Simulation summary

[r2SCAN+rVV10] cubic LaAlO3(110)/NiSi2(110) (remark: this method missed its lab check): film material's bulk k-value (static, out-of-plane) = 29.5, ion-clamped dielectric constant of the film's bulk crystal perpendicular to the film plane = 4.48
[r2SCAN+rVV10] t-ZrO2(101)/1L ZrS2 (remark: this method missed its lab check): film material's bulk k-value (static, out-of-plane) = 49.9, ion-clamped dielectric constant of the film's bulk crystal perpendicular to the film plane = 5.11
[r2SCAN+rVV10] monoclinic Al2O3(100)/Ru(10-10) (remark: this method missed its lab check): film material's bulk k-value (static, out-of-plane) = 8.03, ion-clamped dielectric constant of the film's bulk crystal perpendicular to the film plane = 3.01
[r2SCAN+rVV10] t-HfO2(001) (distorted by relaxation)/TiC(100) (remark: this method missed its lab check): film material's bulk k-value (static, out-of-plane) = 16.9, ion-clamped dielectric constant of the film's bulk crystal perpendicular to the film plane = 4.48